Computed values

## Ti-doped monoclinic HfO₂ (P21/c) with 6.25% of cation sites substituted, in-plane cell vectors of the polar phase's (111) plane scaled by -2% biaxial strain, own orientation of lowest energy, one special quasi-random Hf₃₀Ti₂O₆₄ cell
HSE06 on r²SCAN+rVV10 geometries results
remark: not checked against measurements; the monoclinic phase is strongly distorted
highest occupied electronic level measured from that of the polar Pca2_1 film, with energies lined up at the anions: -0.13 eV
ΔE_CBM vs polar Pca21 film (anion alignment): 0.10 eV

## polar orthorhombic (Pca21) HfO₂ with In on 6.25% of the cation sites and compensating vacancies on 1.56% of the O sites, in-plane cell vectors of the polar phase's (001) plane scaled by -2% biaxial strain, own orientation of lowest energy, one special quasi-random Hf₃₀In₂O₆₃ cell
HSE06 on r²SCAN+rVV10 geometries results
remark: not checked against measurements
highest occupied electronic level measured from that of the polar Pca2_1 film, with energies lined up at the anions: -0.09 eV
ΔE_CBM vs polar Pca21 film (anion alignment): -0.05 eV

## antipolar orthorhombic (Pbca) Hf0.5Zr0.5O2 with Gd on 12.5% of the cation sites and compensating vacancies on 3.12% of the O sites, clamped to the polar phase's (001) plane at +2% biaxial strain, in its own lowest orientation, one quasi-random Hf14Zr14Gd4O62 cell
HSE06 on r²SCAN+rVV10 geometries results
remark: not checked against measurements; 4f levels left out
highest occupied electronic level measured from that of the polar Pca2_1 film, with energies lined up at the anions: -0.05 eV
ΔE_CBM vs polar Pca21 film (anion alignment): 0.06 eV

## polar orthorhombic (Pca21) HfO₂ with Ce on 12.5% of the cation sites, in-plane cell vectors of the polar phase's (001) plane scaled by -2% biaxial strain, own orientation of lowest energy, one special quasi-random Hf₂₈Ce₄O₆₄ cell
HSE06 on r²SCAN+rVV10 geometries results
remark: not checked against measurements
highest occupied electronic level measured from that of the polar Pca2_1 film, with energies lined up at the anions: -0.05 eV
ΔE_CBM vs polar Pca21 film (anion alignment): -0.15 eV

## polar orthorhombic (Pca21) Hf0.5Zr0.5O2 with Sc on 12.5% of the cation sites and compensating vacancies on 3.12% of the O sites, clamped to the polar phase's (001) plane at +2% biaxial strain, in its own lowest orientation, one quasi-random Hf14Zr14Sc4O62 cell
HSE06 on r²SCAN+rVV10 geometries results
remark: not checked against measurements
highest occupied electronic level measured from that of the polar Pca2_1 film, with energies lined up at the anions: -0.01 eV
ΔE_CBM vs polar Pca21 film (anion alignment): 0.00 eV

## Hf₀.₅Zr₀.₅O₂ (Pbcn, SG 60), in-plane cell vectors of the polar phase's (101) plane scaled by +3% biaxial strain, own orientation of lowest energy, one special quasi-random Hf₁₆Zr₁₆O₆₄ cell
HSE06 on r²SCAN+rVV10 geometries results
remark: not checked against measurements
highest occupied electronic level measured from that of the polar Pca2_1 film, with energies lined up at the anions: -0.47 eV
ΔE_CBM vs polar Pca21 film (anion alignment): 0.29 eV

## polar orthorhombic (Pca21) HfO2 with Lu on 6.25% of the cation sites and compensating vacancies on 1.56% of the O sites, clamped to the polar phase's (001) plane at -2% biaxial strain, in its own lowest orientation, one quasi-random Hf30Lu2O63 cell
HSE06 on r²SCAN+rVV10 geometries results
remark: not checked against measurements
highest occupied electronic level measured from that of the polar Pca2_1 film, with energies lined up at the anions: -0.09 eV
ΔE_CBM vs polar Pca21 film (anion alignment): -0.03 eV

## polar orthorhombic (Pca21) Hf₀.₅Zr₀.₅O₂ with Sr on 3.12% of the cation sites and compensating vacancies on 1.56% of the O sites, in-plane cell vectors of the polar phase's (111) plane scaled by -1% biaxial strain, own orientation of lowest energy, one special quasi-random Zr₁₆Hf₁₅SrO₆₃ cell
HSE06 on r²SCAN+rVV10 geometries results
remark: not checked against measurements
highest occupied electronic level measured from that of the polar Pca2_1 film, with energies lined up at the anions: 0.00 eV
ΔE_CBM vs polar Pca21 film (anion alignment): 0.00 eV

## polar orthorhombic (Pca21) HfO₂ with Gd on 6.25% of the cation sites and compensating vacancies on 1.56% of the O sites, in-plane cell vectors of the polar phase's (111) plane scaled by +2% biaxial strain, own orientation of lowest energy, one special quasi-random Hf₃₀Gd₂O₆₃ cell
HSE06 on r²SCAN+rVV10 geometries results
remark: not checked against measurements; 4f levels left out
highest occupied electronic level measured from that of the polar Pca2_1 film, with energies lined up at the anions: 0.00 eV
ΔE_CBM vs polar Pca21 film (anion alignment): 0.00 eV

## Ba-doped tetragonal (P42/nmc) ZrO₂ with Ba on 6.25% of cation sites and compensating vacancies on 3.12% of O sites, in-plane cell vectors of the polar phase's (001) plane scaled by 0% biaxial strain, own orientation of lowest energy, one special quasi-random Zr₃₀Ba₂O₆₂ cell
HSE06 on r²SCAN+rVV10 geometries results
remark: not checked against measurements; the tetragonal cell is distorted, and is tetragonal only on average
highest occupied electronic level measured from that of the polar Pca2_1 film, with energies lined up at the anions: 0.07 eV
ΔE_CBM vs polar Pca21 film (anion alignment): 0.02 eV

## Sr-substituted m-phase ZrO₂ (P21/c) with a Sr cation fraction of 6.25% and a compensating O-vacancy fraction of 3.12%, in-plane cell vectors of the polar phase's (001) plane scaled by 0% biaxial strain, own orientation of lowest energy, one special quasi-random Zr₃₀Sr₂O₆₂ cell
HSE06 on r²SCAN+rVV10 geometries results
remark: not checked against measurements
highest occupied electronic level measured from that of the polar Pca2_1 film, with energies lined up at the anions: -0.06 eV
ΔE_CBM vs polar Pca21 film (anion alignment): -0.23 eV

## Y-substituted Pbca Hf₀.₅Zr₀.₅O₂ (antipolar orthorhombic), Y/(all cations) = 12.5%, compensating O vacancy site fraction = 3.12%, in-plane cell vectors of the polar phase's (111) plane scaled by -2% biaxial strain, own orientation of lowest energy, one special quasi-random Hf₁₄Zr₁₄Y₄O₆₂ cell
HSE06 on r²SCAN+rVV10 geometries results
remark: not checked against measurements
highest occupied electronic level measured from that of the polar Pca2_1 film, with energies lined up at the anions: -0.07 eV
ΔE_CBM vs polar Pca21 film (anion alignment): 0.03 eV

## Ca-substituted Pbca Hf₀.₅Zr₀.₅O₂ (antipolar orthorhombic), Ca/(all cations) = 6.25%, compensating O vacancy site fraction = 3.12%, in-plane cell vectors of the polar phase's (111) plane scaled by +2% biaxial strain, own orientation of lowest energy, one special quasi-random Hf₁₅Zr₁₅Ca₂O₆₂ cell
HSE06 on r²SCAN+rVV10 geometries results
remark: not checked against measurements
highest occupied electronic level measured from that of the polar Pca2_1 film, with energies lined up at the anions: -0.08 eV
ΔE_CBM vs polar Pca21 film (anion alignment): 0.03 eV

## tetragonal (P42/nmc) Hf0.5Zr0.5O2 with La on 12.5% of the cation sites and compensating vacancies on 3.12% of the O sites, clamped to the polar phase's (111) plane at +2% biaxial strain, in its own lowest orientation, one quasi-random Hf14Zr14La4O62 cell
HSE06 on r²SCAN+rVV10 geometries results
remark: not checked against measurements; the polar phase is strongly distorted; the tetragonal cell is distorted, and is tetragonal only on average
highest occupied electronic level measured from that of the polar Pca2_1 film, with energies lined up at the anions: -0.04 eV
ΔE_CBM vs polar Pca21 film (anion alignment): 0.06 eV

## Y,Ta co-doped antipolar orthorhombic Pbca Hf₀.₅Zr₀.₅O₂ with 6.25% Y and 6.25% Ta on the cation sites, in-plane cell vectors of the polar phase's (001) plane scaled by -2% biaxial strain, own orientation of lowest energy, one special quasi-random Hf₁₄Zr₁₄Y₂Ta₂O₆₄ cell
HSE06 on r²SCAN+rVV10 geometries results
remark: not checked against measurements
highest occupied electronic level measured from that of the polar Pca2_1 film, with energies lined up at the anions: -0.15 eV
ΔE_CBM vs polar Pca21 film (anion alignment): -0.19 eV